Simulation summary

We ran DFT (PBEsol) on triclinic ordered BaAg₂Hf₀.₅Zr₀.₅O₄ (P1̄, triclinic) and found that its electron effective mass m* is 0.52 mₑ. When tetragonal ordered CdSe₀.₅S₀.₅ (P4̄m2, tetragonal) is calculated with WC, the electron effective mass m* is 0.07 mₑ. When rhombohedral TaNbMo₂O₁₁ (R3m, rhombohedral) is calculated with PBE+D3(BJ), the electron effective mass m* is 0.69 mₑ. We ran DFT (PBE) on monoclinic ordered AlP₀.₅As₀.₅ (Cm, monoclinic) (remark: doubtful) and found that its electron effective mass m* is 0.33 mₑ. When monoclinic KYSO (P2/m, monoclinic) is calculated with mBJ, the electron effective mass m* is 0.67 mₑ. We ran PBE+D3(BJ) on a sheet of Zn2PI (R3m) (3 layers) and found that its electron effective mass m* is 0.18 mₑ. When a sheet of monoclinic ordered W₀.₂₅Mo₀.₇₅O₃ (Cm, monoclinic) (thickness of 2 layers) is calculated with DFT-LDA, the electron effective mass m* is 0.44 mₑ. When a sheet of tetragonal AuBr (P4₂/ncm, tetragonal) (thickness of 2 layers) is calculated with rev-vdW-DF2, the electron effective mass m* is 0.74 mₑ. When monoclinic LiAgTaNbO₆ (C2, monoclinic) is calculated with DFT (PBE), the electron effective mass m* is 1.20 mₑ. We ran DFT-LDA on monoclinic PbSnBr₄ (C2/m, monoclinic) and found that its electron effective mass m* is 0.41 mₑ. When a sheet of trigonal CuI (P3m1, trigonal) (thickness of 2 layers) is calculated with PBE+D3(BJ), the electron effective mass m* is 0.30 mₑ. When a sheet of orthorhombic BN (Fmm2, orthorhombic) (1 layer thick) is calculated with DFT (r2SCAN), the electron effective mass m* is 0.93 mₑ.